Simulation summary

hydroxylated α-cristobalite SiO₂(101) with 4.9 single silanols per nm², reaction O-Ru(C5H5)* + O3 → O-Ru(C5H5O3)* (oxidant's insertion; following O-H* + RuCp2 → O-Ru(C5H5)* + CpH; the grafted Ru is bonded to one O and one OH of the surface), A = 1.63 nm² per surface cell; HSE06-D3(BJ)//r2SCAN+rVV10 (remark: not checked against measurements; the surface has already gained unpaired spins); E_ads of the unreacted molecule (negative = bound): -0.93 eV